Simulation summary

Compound  Symmetry  Case  Method  Remark  Result
Ba2Pt5Ga4  Fmmm  neutral Ba vacancy, 33-atom cell, from the pure elements  r2SCAN+SOC  doubtful: it includes the strain energy of another functional's geometry  formation energy 2.93 eV
chalcopyrite CuBSe₂  I-42d  Cu-site W, 1/8 substitution  r²SCAN  -  lattice constant a 5.311 Å; lattice constant c 9.715 Å; mean distance from the doped site to its 4 nearest neighbours 2.412 Å; change in volume per atom 1.254 %
tetragonal Ca₂Pt₃InGa₄  P-4m2  neutral Pt vacancy (8-fold site), 30-atom cell, μi = μi(pure element)  HSE06  doubtful: it includes the strain energy of another functional's geometry  formation energy 2.01 eV
(110)-oriented orthorhombic CsPSSe₂ surface  Immm  film thickness 22.7 Å  PBEsol  -  electron affinity 3.56 eV
monoclinic Pb₂CdO₂I₂  C2/m  two-dimensional (2D) nanosheet, number of layers: 2  LDA  -  mean electron effective mass 0.35 electron masses
orthorhombic La₂RhSn₄  Amm2  -  r²SCAN  -  lattice constant a 4.582 Å; lattice constant b 4.626 Å; lattice constant c 17.88 Å; density 7.499 g/cm³; mean distance to the nearest neighbour 2.875 Å; shortest distance between two atoms 2.576 Å
monoclinic ordered Cd₀.₂₅Hg₀.₇₅O  Pm  -  HSE06+D3(BJ)  -  onset of strong absorption (10 per μm) 2.383 eV; reflectance at 589 nm 22.81 %; refractive index at 589 nm 2.797; extinction coefficient at 589 nm 0.280; refractive index at 193 nm 1.929; extinction coefficient at 193 nm 1.183
(110)-oriented tetragonal Sc₂RuZn₂ surface  I4/mmm  film thickness 6.8 Å  HISS  -  work function 4.12 eV